{"compound": "monoclinic NaAgSb2 (sodium silver antimonide)", "space_group": "P21/m, monoclinic", "method": "r²SCAN+rVV10", "mass density [g/cc]": 5.96, "decomposition energy (negative if stable) [meV atom⁻¹]": 60, "E_coh [eV atom⁻¹]": 2.62, "D(E_F) [per eV per atom]": 0.25}
{"compound": "Y2CuTe", "space_group": "Cmcm", "method": "DFT-HSE06", "mass density [g/cc]": 5.99, "decomposition energy (negative if stable) [meV atom⁻¹]": 35}
{"compound": "trigonal Ta3S4 (tantalum sulfide)", "space_group": "P-3m1, trigonal", "method": "DFT-r2SCAN", "mass density [g/cc]": 9.18, "decomposition energy (negative if stable) [meV atom⁻¹]": 187, "E_coh [eV atom⁻¹]": 6.08, "D(E_F) [per eV per atom]": 0.43}
{"compound": "BaAg2SnS4", "space_group": "I222", "method": "DFT-r2SCAN", "mass density [g/cc]": 4.90, "decomposition energy (negative if stable) [meV atom⁻¹]": -44, "E_coh [eV atom⁻¹]": 3.79, "observed": "density 4.994 g/cm³ (orthorhombic, directly measured density)"}